First-principles data

Pt3Sn in P-6m2 by r²SCAN → magnetic moment 0.0 μB/atom
Cs<sub>3</sub>Pd<sub>4</sub>Sn<sub>2</sub> in Fmm2 by r²SCAN+rVV10 (remark: the magnetic order is undecided) → magnetic moment 0.1 μB/atom